Simulation summary

TiTaNbCo9 (space group P4mm), neutral Co vacancy (next to 8 Co and 4 Nb), 48-atom cell by DFT (PBEsol) => mean outward shift of the defect site's first shell of neighbours -0.015 Å, largest shift of a host atom 0.078 Å
Ba₂RuAlO₆ (space group R-3m, no. 166), neutral oxygen vacancy (site 2 of 2), 40 atoms/cell by r2SCAN meta-GGA (remark: not the ground state) => mean outward shift of the defect site's first shell of neighbours 0.240 Å, largest shift of a host atom 0.342 Å
La₂Co₃NiSi₄ (space group P-4m2, no. 115), neutral cobalt vacancy (site 1 of 3), 30 atoms/cell by r2SCAN meta-GGA (remark: doubtful) => mean outward shift of the defect site's first shell of neighbours -0.055 Å, largest shift of a host atom 0.080 Å
SrAlSiN₃ (space group P2₁, no. 4), neutral silicon-on-aluminum antisite defect, 48 atoms/cell by r2SCAN meta-GGA => mean outward shift of the defect site's first shell of neighbours -0.104 Å, largest shift of a host atom 0.149 Å
Fe3AlN4 (space group R3m), neutral Al vacancy, 32-atom cell by DFT (PBEsol) => mean outward shift of the defect site's first shell of neighbours 0.138 Å, largest shift of a host atom 0.213 Å
In₄Sb₃Se (space group I-42m, no. 121), neutral indium-on-antimony antisite defect (site 1 of 2), 32 atoms/cell by r2SCAN meta-GGA => mean outward shift of the defect site's first shell of neighbours -0.092 Å, largest shift of a host atom 0.092 Å
ScHfIrRh (space group F-43m, no. 216), neutral hafnium-on-rhodium antisite defect, 32 atoms/cell by r2SCAN meta-GGA => mean outward shift of the defect site's first shell of neighbours 0.058 Å, largest shift of a host atom 0.059 Å
ScHf₃Al₈ (space group P3m1, no. 156), neutral aluminum vacancy (site 2 of 4), 36 atoms/cell by r2SCAN meta-GGA => mean outward shift of the defect site's first shell of neighbours -0.148 Å, largest shift of a host atom 0.169 Å
ordered WS₁.₅Te₀.₅ (space group P3m1, no. 156), neutral tellurium vacancy (site 2 of 2), 36 atoms/cell by r2SCAN+D3(BJ) => mean outward shift of the defect site's first shell of neighbours -0.093 Å, largest shift of a host atom 0.108 Å
HfTi₆SiC₄ (space group P-6m2, no. 187), neutral titanium vacancy (site 2 of 3), 48 atoms/cell by r2SCAN meta-GGA => mean outward shift of the defect site's first shell of neighbours 0.056 Å, largest shift of a host atom 0.080 Å
ScZrRuAg (space group P4mm, no. 99), neutral zirconium vacancy, 32 atoms/cell by r2SCAN meta-GGA => mean outward shift of the defect site's first shell of neighbours -0.054 Å, largest shift of a host atom 0.264 Å
WRu₃Si₂ (space group P4/mmm, no. 123), neutral tungsten vacancy, 24 atoms/cell by r2SCAN meta-GGA => mean outward shift of the defect site's first shell of neighbours -0.035 Å, largest shift of a host atom 0.112 Å
BaAg₁₀Zn₂ (space group P-1, no. 2), neutral zinc vacancy, 26 atoms/cell by r2SCAN meta-GGA => mean outward shift of the defect site's first shell of neighbours -0.030 Å, largest shift of a host atom 0.110 Å
CdHg2Zn2Te5 (space group Cm), neutral Te vacancy (site 4 of 5), 30-atom cell by DFT (PBEsol) => mean outward shift of the defect site's first shell of neighbours -0.446 Å, largest shift of a host atom 0.949 Å
Ni8CuSn2Sb (space group Cm), neutral Cu vacancy, 48-atom cell by r2SCAN meta-GGA => mean outward shift of the defect site's first shell of neighbours -0.018 Å, largest shift of a host atom 0.162 Å
L12 LaSn3 (space group Pm-3m), neutral La vacancy, 32-atom cell by DFT (PBEsol) => mean outward shift of the defect site's first shell of neighbours -0.144 Å, largest shift of a host atom 0.144 Å